Simulation summary

Within r2SCAN+rVV10, Pd adatom at a close-packed W(110) step (remark: the slab's magnetism may be an artefact) is found to have a distance to the closest W atom at the foot of the step of 2.58 Å, a Bader charge at the step's foot of -0.57 e and an absolute Hirshfeld spin magnetic moment at the base of the step of 0.00 μ_B.